We ran RPBE on rescaled r2SCAN geometries on cleavage along the (111) plane of aluminium (Al) [Fm-3m] (cleaved between atomic layers spaced 2.30 Å apart) (remark: not checked against measurements) and found that its relaxed cleavage energy (sum over both faces, 1×1 cell) is 1.505 J m⁻², its unrelaxed cleavage energy (total for both faces) is 1.508 J m⁻² and its σ_max of the rigid traction–separation curve (estimated at the r²SCAN peak position) is 10.9 GPa.
We ran RPBE on rescaled r2SCAN geometries on cleavage on the (111) plane of NiAl [Pm-3m] (with a stepped cut in a cell of 4.05 × 7.01 Å) (remark: not checked against measurements) and found that its relaxed work of separation W_sep for the lowest-energy structure found with r2SCAN (both surfaces combined) is 3.47 J m⁻².
When (0001) cleavage through a layer of substitutional Zn on Co sites in cobalt metal (Co) [P63/mmc] (4.78 Zn atoms/nm² (1 per 4 primitive surface cells), charge-neutral supercell, cleaved between atomic layers 1.98 Å apart) is calculated with r2SCAN+rVV10 on rescaled PBEsol geometries (remark: not checked against measurements), the relaxed cleavage energy (sum over both faces) is 4.50 J m⁻².
We ran HSE06 on r2SCAN geometries on cleavage on the (11-20) plane of AlN [P63mc] (wurtzite structure, cut between atomic planes 1.55 Å apart, with Al and N outermost on both sides) (remark: not checked against measurements) and found that its relaxed cleavage energy (sum over both faces, 1×1 cell) is 4.88 J m⁻².
When (0001) cleavage through a layer of substitutional P on Ru sites in ruthenium metal (Ru) [P63/mmc] (3.95 P atoms/nm² (1 per 4 primitive surface cells), charge-neutral supercell, cleaved between atomic layers 2.13 Å apart) is calculated with RPBE on rescaled r2SCAN geometries (remark: not checked against measurements), the relaxed cleavage energy (sum over both faces) is 3.85 J m⁻².
We ran r2SCAN+rVV10 on r2SCAN geometries on cleavage on the (110) plane of Rh [Fm-3m] (cut between atomic planes 1.34 Å apart) (remark: not checked against measurements; r2SCAN probably overstates the clean faces' magnetism) and found that its relaxed cleavage energy (sum over both faces, 1×1 cell) is 6.06 J m⁻², its unrelaxed cleavage energy (total for both faces) is 6.28 J m⁻² and its σ_max of the rigid traction–separation curve (estimated at the r²SCAN peak position) is 36.2 GPa.
When cleavage on the (311) plane of Si [Fd-3m] (with a stepped cut in a cell of 7.69 × 13.33 Å at 73°) is calculated with PBEsol on rescaled r2SCAN geometries (remark: not checked against measurements; may be of another magnetic state), the relaxed work of separation W_sep for the lowest-energy structure found with r2SCAN (both surfaces combined) is 2.73 J m⁻².
We ran r²SCAN on cleavage on the (110) plane of MoSi2 [I4/mmm] (C11b structure, cut between atomic planes 2.26 Å apart, with Mo and Si outermost on both sides) (remark: not checked against measurements) and found that its relaxed cleavage energy (sum over both faces, 1×1 cell) is 4.59 J m⁻², its unrelaxed cleavage energy (total for both faces) is 4.74 J m⁻², its ideal cleavage strength (rigid separation) is 35.8 GPa, its opening δ at σ_max is 0.53 Å and its rigid W_sep per broken bond is 0.87 eV.
We ran RPBE on rescaled r2SCAN geometries on cleavage along the (110) plane of cobalt disilicide (CoSi2) [Fm-3m] (CaF2-type, interlayer spacing of 1.88 Å at the cleavage plane, mixed Co–Si termination on both faces) (remark: not checked against measurements) and found that its relaxed cleavage energy (sum over both faces, 1×1 cell) is 3.09 J m⁻², its unrelaxed cleavage energy (total for both faces) is 3.14 J m⁻² and its σ_max of the rigid traction–separation curve (estimated at the r²SCAN peak position) is 26.3 GPa.
When cleavage along the (110) plane of indium metal (In) [I4/mmm] (body-centred tetragonal structure, cut between atomic planes 2.28 Å apart) is calculated with r2SCAN+rVV10 on r2SCAN geometries (remark: not checked against measurements; in r2SCAN the structure is unstable, or nearly so, even before it's strained), the relaxed cleavage energy (sum over both faces, 1×1 cell) is 1.164 J m⁻², the unrelaxed cleavage energy (total for both faces) is 1.178 J m⁻² and the σ_max of the rigid traction–separation curve (estimated at the r²SCAN peak position) is 5.64 GPa.
We ran r2SCAN+rVV10 on r2SCAN geometries on cleavage along the (001) plane of titanium monoaluminide (TiAl) [P4/mmm] (L1_0 structure, cleaved between layers 2.03 Å apart into Ti- and Al-terminated surfaces) (remark: not checked against measurements; r2SCAN probably overstates the clean faces' magnetism) and found that its relaxed cleavage energy (sum over both faces, 1×1 cell) is 4.85 J m⁻², its unrelaxed cleavage energy (total for both faces) is 4.95 J m⁻² and its σ_max of the rigid traction–separation curve (estimated at the r²SCAN peak position) is 25.7 GPa.
We ran PBEsol on rescaled r2SCAN geometries on cleavage along the (11-20) plane of beryllium (Be) [P63/mmc] (for a stepped cleave in a cell measuring 3.57 by 7.84 Å) (remark: not checked against measurements) and found that its relaxed work of separation W_sep for the lowest-energy structure found with r2SCAN (both surfaces combined) is 4.65 J m⁻².
We ran r²SCAN on cleavage along the (0001) plane of molybdenum monophosphide (MoP) [P-6m2] (WC structure, interlayer spacing of 1.59 Å at the cleavage plane before separation, one face P-terminated and the other Mo-terminated) (remark: not checked against measurements) and found that its relaxed cleavage energy (sum over both faces, 1×1 cell) is 5.98 J m⁻², its unrelaxed cleavage energy (total for both faces) is 6.40 J m⁻², its ideal cleavage strength (rigid separation) is 48.3 GPa, its opening δ at σ_max is 0.52 Å and its rigid W_sep per broken bond is 1.21 eV.
We ran PBEsol on rescaled r2SCAN geometries on cleavage along the (211) plane of niobium(IV) carbide (NbC) [Fm-3m] (a cut that shares one atomic plane's atoms between the two sides, with C outermost on one side and Nb on the other) (remark: not checked against measurements; may be of another magnetic state; may depend on the slab's thickness) and found that its relaxed cleavage energy (sum over both faces, 1×1 cell) is 6.07 J m⁻².
We ran PBEsol on rescaled r2SCAN geometries on cleavage along the (010) plane of nickel monosilicide (NiSi) [Pnma] (structure type: MnP, cell edges: b < a < c, plane spacing at cut: 1.67 Å, termination: Ni + Si on both sides) (remark: not checked against measurements) and found that its relaxed cleavage energy (sum over both faces, 1×1 cell) is 4.33 J m⁻², its unrelaxed cleavage energy (total for both faces) is 4.48 J m⁻² and its σ_max of the rigid traction–separation curve (estimated at the r²SCAN peak position) is 32.1 GPa.
We ran r²SCAN on (111) cleavage through a layer of substitutional Ta on Cu sites in copper (Cu) [Fm-3m] (4.52 Ta atoms/nm² (1 per 4 primitive surface cells), charge-neutral supercell, cleaved between atomic layers 2.06 Å apart) (remark: not checked against measurements) and found that its relaxed cleavage energy (sum over both faces) is 3.20 J m⁻².